At the rev-vdW-DF2 level, CH₃CH₂CH₂_ads on rhodium (100) shows a net charge of the adsorbed species by Bader analysis of -0.11 e, a ΔΦ upon adsorption (1 adsorbate per 1.16 nm²) of -0.52 eV and a wavenumber of the stiffest harmonic adsorbate mode of 3015 1/cm.